Computed values

a Ga vacancy with added 3 H near the interface of Al2O3 on GaN(0001), 3.4 Å into the GaN from interface 1, the Ga face, (0001), of GaN against Al2O3; HSE06 (remark: one site in one model; the defect moves or rebonds away from this site; includes a wider rearrangement of the stack; not checked against measurements); binding energy (positive if bound) relative to 3 separate atoms of interstitial H 5.1 Å into the GaN (Fermi level at the VBM of GaN) 0.07 eV; binding energy (positive if bound) relative to 3 separate atoms of interstitial H 5.1 Å into the GaN (Fermi level at mid-gap of GaN) 8.85 eV